HSE06@PBE run on Al4F3N3 (C2, no. 5), (100) slab, thickness t = 16.4 Å finished: theoretical Eg (direct) = 2.959 eV
revTPSS run on Al2AsSb (R3m, no. 160), (11-20) slab, thickness t = 10.4 Å (remark: doubtful: it includes the strain energy of another functional's geometry) finished: surface energy = 0.58 J m-2
PBE run on Pb4SnSeTe4 (Imm2), (100) surface, 4.6 Å film finished: E_vac − E_CBM = 3.59 eV
rev-vdW-DF2 run on Ge2SbScSe5 (P3m1, no. 156), two-dimensional (2D) nanosheet, 1-layer-thick film (remark: doubtful) finished: ionization potential = 5.11 eV